Q: What does r2SCAN molecular dynamics give for one impact of a neutral 35 eV Ar atom on rearranged NH2/NH-functionalized a-Si3N4 surface (incident along the normal, aimed at a point 0.1 Å from the middle of the widest gap between the top atoms, on a line that passes 1.87 Å from H 2.1 Å below the top and 0.54 Å from N 3.1 Å below the top, slab at 0 K) (remark: one trajectory, not a mean; a learned potential made the glass)?
A: The smallest projectile–H internuclear distance during the collision is 1.77 angstrom, the smallest projectile–N internuclear distance during the collision is 1.61 angstrom and the smallest projectile–Si internuclear distance during the collision is 1.99 angstrom.

Q: What does PBE0-D3(BJ)//ωB97X-D3(BJ) give for the gas-phase dissociative ionization e⁻ + ScH2(OH) → ScH2⁺ + OH + 2 e⁻ (remark: not checked against measurements; a ground state's spin is unsure)?
A: The reaction threshold energy from thermochemistry at 0 K is 12.17 eV.